Computed values

orthorhombic MnPS (#31) / r2SCAN / volume: 17.4 Å³/atom